Computed values

formula	symmetry	system	theory	result
ordered In0.8Ga0.2P0.2Sb0.8	#160	-	SevenNet-l3i5 (machine-learned potential)	ΔH_f -0.1 eV per atom
zinc dioxide (ZnO2)	#205	(001) in-plane biaxial strain of -3%	DFT-HSE06	computed min. direct gap 4.541 eV
ScSb3STe5	#6	-	rVV10	lowest zone-center optical phonon frequency (negative if imaginary) 34.99 cm⁻¹
intermetallic ZrPd2Cd	#225	-	DFT (LDA)	mean density of states in a window of roughly ±0.2 eV centred on E_F 0.626 states/eV per atom; Fermi velocity averaged over the Fermi surface 4.995 10⁵ m/s
lanthanum calcium silicide (LaCaSi4)	#119	-	DFT-HSE06	mean density of states in a window of roughly ±0.2 eV centred on E_F 0.258 states/eV per atom
BaSnF6	R-3m	-	r2SCAN+SOC	computed min. direct gap 6.117 eV
NaBaYWO6	F-43m	-	vdW-DF2	volume 15 Å3/atom
zirconium aluminum gallium nitride (Zr6Al2GaN3)	#12	-	DFT-HSE06	v_L (polycrystal) 6.683 km/s; aggregate shear-wave velocity V_S 3.870 km/s; θ_D from the mean sound velocity 505.8 K
ordered In0.5Al1.5O3	#148	-	DFT-PBEsol	harmonic mean of the directional hole effective masses 1.963 m0; modulus of rigidity (Hill average) 106.7 GPa; Hill Young's modulus E_H 267.8 GPa; elastic stiffness c11 403.1 GPa; elastic stiffness c12 134.9 GPa
SrHfSe3	P-1	-	optPBE-vdW	ΔH_f -1.6 eV per atom
cadmium carbodiimide (CdCN2)	#166	uniaxial strain ε = +1.5% along [1-100]	HSE06@PBE	computed min. direct gap 3.545 eV
lithium strontium silver antimonide (LiSr2AgSb2)	#187	-	DFT-PBEsol	volume 27 Å3/atom